DFT results

At the r²SCAN with HSE06 band edges level, F incorporated on the S sublattice in olivine-type calcium thiosilicate (8d site (0.17, 0.54, 0.27), growth conditions most favorable to the defect) shows a formation energy at the VBM for charge state +1 of -0.93 eV, a formation energy at the VBM for charge state 0 of 2.10 eV and a formation energy at the VBM for charge state -1 of 4.78 eV.
According to DFT (r2SCAN), the (010) surface of CoAsS [Pmn21] (ending in S over Co) has a WF of 5.64 eV.